r2SCAN ΔSCF on r2SCAN+rVV10 geometries predicts that fluorinated bixbyite Y2O3(111), with 9.3 F per nm² (remark: its lab check passed, but had no case like this; one of several forms of this termination; its calibration, in a metal, may not carry over) has a core-level Y 3d5/2 binding energy (interior line, about 4 Å deep, from the vacuum level, calibrated to one measured line) of 160.69 eV.